Computed values

Formula, Space group, System, Theory, Remark, Result
otherwise H-passivated Si(110) surface, -, "reaction F* + H* → HF(g) (recombinative desorption) at two bonded surface atoms (Si-F and Si-H), 1.25 nm² surface cell", transition-state theory on rev-vdW-DF2//r2SCAN+rVV10, r2SCAN+rVV10 missed its lab check on barriers; the products lie above the transition state, log10 k (k in s⁻¹) at 400 °C -8.0; log10 k (k in s⁻¹) at 600 °C -3.1; log10 k (k in s⁻¹) at 800 °C 0.0; log10 k (k in s⁻¹) at 1000 °C 2.1
sp²-bonded a-BN, -, "reaction B-N + H2 → B-H + H-N of one molecule with one B-N bond, one scissile bond of 1.48 Å selected for a low-lying transition state, with 3 N around the target B and 3 B around the leaving N, whose other bonds are at 102° and 143° to it", r2SCAN+rVV10, "barely checked against measurements; the glass is a bond-switching model; probably about 0.2 eV too low, to judge by coupled cluster on molecules; the highest of 3 saddles; the H passes by way of another atom", saddle-point energy (isolated molecule + pristine glass taken as zero) 0.19 eV; activation energy relative to the molecule's lowest-energy state next to the bond 0.37 eV
the gas-phase reaction Bi(OiPr)3 + H2O → Bi(OH)(OiPr)2 + iPrOH, -, -, transition-state theory on CCSD(T)//PBE0-D3(BJ), not checked against measurements; the barrier from the reactants' complex may be much higher, base-10 logarithm of the per-molecule reaction rate in s⁻¹ at 200 °C and p(co-reactant) = 100 Pa -0.3; base-10 logarithm of the per-molecule reaction rate in s⁻¹ at 300 °C and p(co-reactant) = 100 Pa 0.2; base-10 logarithm of the per-molecule reaction rate in s⁻¹ at 400 °C and p(co-reactant) = 100 Pa 0.5
"antipolar orthorhombic (Pbca) ZrO2 with Y on 12.5% of the cation sites and compensating vacancies on 3.12% of the O sites, with the dopants filling adjacent cation planes in turn, normal to the polar phase's b axis", -, "supercell of Zr28Y4O62, σ_ij = 0 for all components", r2SCAN+rVV10, not checked against measurements; the polar phase is strongly distorted, relative energy with respect to the ferroelectric Pca2_1 phase -1.9 meV per formula unit
the gas-phase ion-pair formation e⁻ + SiCl2Br → SiCl2⁺ + Br⁻ + e⁻, -, -, r2SCAN-D4//ωB97X-D3(BJ), not checked against measurements, thermochemical onset at 0 K 8.48 eV
clean amorphous Al2O3 surface, -, "surface Al atom (bonded to 3 O, and to Cl of the adsorbate; 0.2 Å below the adsorbate-free surface's top heavy atom) beside intact adsorbed AlMe2Cl, coverage 0.90 × 10¹⁴ cm⁻²", HSE06 ΔSCF on r2SCAN+rVV10 geometries, "its lab check passed, but had no case like this; one small patch, and a learned potential made the glass; at best metastable, as a reacted form is lower", ΔBE(Al 2p3/2) vs. the substrate peak 0.03 eV
amorphous In-Ga-Zn oxide (In:Ga:Zn = 5:1:6), -, "6 Ga atoms, defect-free, quenched sample 1", LAK on r2SCAN geometries, such values missed their lab check; a learned potential made the glass, mean abs(C_Q) of Ga-71 over all sites 18.6 MHz; mean absolute ⁷¹Ga C_Q of the 5 GaO4 sites 17.8 MHz
step Ni(CH2CHCH2)* + H* → Ni* + CH3CHCH2* on the Al/Ni-terminated NiAl(110) surface, -, -, harmonic transition-state theory on rev-vdW-DF2, "this method missed its lab check on barriers; the saddle is only one stage's, and another may be higher; DFT didn't follow the whole path", "log10 of the forward rate coefficient in s⁻¹ per surface site at 200 °C, for unit coverages of the reactants -0.4; log10 of the forward rate coefficient in s⁻¹ per surface site at 300 °C, for unit coverages of the reactants 1.7; log10 of the forward rate coefficient in s⁻¹ per surface site at 400 °C, for unit coverages of the reactants 3.2; log10(k_rev/s⁻¹) at 300 °C, per site at unit coverages 9.0"
MoAl5, P6322, -, optB88-vdW//rev-vdW-DF2, not checked against measurements, G_f at 200 °C (harmonic phonon calculation) -0.211 eV atom⁻¹; G_f at 300 °C (harmonic phonon calculation) -0.206 eV atom⁻¹; G_f at 400 °C (harmonic phonon calculation) -0.201 eV atom⁻¹
S replacing Sc at the coincidence interface of Al3Sc(111) with O-terminated α-quartz SiO2(0001), -, "substitutional at the most loosely packed Sc site, 0.87 nm² per solute, 3:4 supercell matching, rotation 30°, in-plane strain in SiO2 of 1.7% and 1.7%", r²SCAN, "not checked against measurements; an idealized interface, with no sites tried inside the SiO2; the partner has distorted; a lower structure may exist; the solute relaxes over 1 Å off that site", energy of the segregated solute minus that of the solute on a substitutional site in bulk Al3Sc -2.67 eV
SrAg2Ge2, No. 139, "(001) single crystal, in-plane transport perpendicular to [100], fully diffuse surface scattering (p = 0)", r2SCAN + a Boltzmann size-effect model, not checked against measurements; its bulk resistivity comes from a calculation that missed its lab check, electrical resistivity at T = 295 K for a square cross-section interconnect line with 5 nm width 54.6 μΩ·cm; electrical resistivity at T = 295 K for a square cross-section interconnect line with 10 nm width 34.7 μΩ·cm; electrical resistivity at T = 295 K for a square cross-section interconnect line with 20 nm width 24.7 μΩ·cm
clean GaN(10-10) slab, -, "O atom (bonded to C, and to Ga of the surface) of intact adsorbed acetic acid, coverage 1.01 × 10¹⁴ cm⁻²", PBEsol ΔSCF on r2SCAN+rVV10 geometries, "its lab check passed, but had no case like this; at best metastable, as a reacted form is lower", oxygen 1s ionisation energy referred to the adsorbate-free surface's vacuum level after calibration against a single measured line 535.36 eV